Simulation summary

[DFT (PBEsol)] IrCo3Ni [R3m], (11-20) face, 3.8 Å film: ⟨dNN⟩ = 2.328 Å, film thickness measured between the outermost atomic centers = 2.479 Å, smallest interatomic separation = 2.209 Å
[DFT (PBEsol)] LuFeNO [P4/mmm], (110) face, 4.6 Å film: ⟨dNN⟩ = 2.152 Å, film thickness measured between the outermost atomic centers = 2.562 Å, smallest interatomic separation = 2.150 Å
[hybrid DFT (HSE06)] Rb2TiBr4I2 [C2/m], (010) face, 7.5 Å film: ⟨dNN⟩ = 2.801 Å, film thickness measured between the outermost atomic centers = 7.297 Å, smallest interatomic separation = 2.450 Å
[DFT (PBEsol)] CrP [I4_1md], (100) face, 6.0 Å film (remark: doubtful): ⟨dNN⟩ = 2.278 Å, film thickness measured between the outermost atomic centers = 4.793 Å, smallest interatomic separation = 2.223 Å
[DFT (r2SCAN)] CdZnGe2O6 [C2/c], (001) face, 5.3 Å film: ⟨dNN⟩ = 1.830 Å, film thickness measured between the outermost atomic centers = 4.422 Å, smallest interatomic separation = 1.695 Å
[DFT (r2SCAN)] Sc2AgGa [P4/mmm], (110) face, 7.0 Å film: ⟨dNN⟩ = 2.846 Å, film thickness measured between the outermost atomic centers = 5.092 Å, smallest interatomic separation = 2.771 Å
[DFT (r2SCAN)] YTi2Co2 [I4/mmm], (100) face, 4.1 Å film: ⟨dNN⟩ = 2.264 Å, film thickness measured between the outermost atomic centers = 3.025 Å, smallest interatomic separation = 2.112 Å
[DFT (r2SCAN)] NiSe [P4_2/mnm], (100) face, 9.6 Å film: ⟨dNN⟩ = 2.313 Å, film thickness measured between the outermost atomic centers = 7.609 Å, smallest interatomic separation = 2.295 Å
[DFT (r2SCAN)] YScPt2 [Fm-3m], (110) face, 4.8 Å film: ⟨dNN⟩ = 2.701 Å, film thickness measured between the outermost atomic centers = 2.814 Å, smallest interatomic separation = 2.668 Å
[DFT (r2SCAN)] MnGaGe [I4/mmm], (100) face, 7.8 Å film: ⟨dNN⟩ = 2.547 Å, film thickness measured between the outermost atomic centers = 6.571 Å, smallest interatomic separation = 2.483 Å
[DFT (r2SCAN)] Zr2Fe3Si [P63/mmc], (10-10) surface, 8.5 Å film: ⟨dNN⟩ = 2.586 Å, film thickness measured between the outermost atomic centers = 7.248 Å, smallest interatomic separation = 2.352 Å
[DFT (r2SCAN)] Pt3Pd2 [I4/mmm], (110) face, 7.8 Å film: ⟨dNN⟩ = 2.718 Å, film thickness measured between the outermost atomic centers = 5.951 Å, smallest interatomic separation = 2.678 Å
[DFT (r2SCAN)] RhPt3 [Pm-3m], (111) face, 9.0 Å film: ⟨dNN⟩ = 2.724 Å, film thickness measured between the outermost atomic centers = 6.754 Å, smallest interatomic separation = 2.720 Å
[DFT (r2SCAN)] Hf3Si [Pm-3m], (111) face, 7.3 Å film: ⟨dNN⟩ = 2.954 Å, film thickness measured between the outermost atomic centers = 4.843 Å, smallest interatomic separation = 2.940 Å
[DFT (r2SCAN)] Sc3CoIn [P63/mmc], (10-10) surface, 5.9 Å film: ⟨dNN⟩ = 2.561 Å, film thickness measured between the outermost atomic centers = 3.962 Å, smallest interatomic separation = 2.354 Å
[DFT (r2SCAN)] Pd5Te2 [C2/m], (001) surface, 11.8 Å film (remark: doubtful: a label or description may not fit the structure that was computed): ⟨dNN⟩ = 2.713 Å, film thickness measured between the outermost atomic centers = 10.24 Å, smallest interatomic separation = 2.677 Å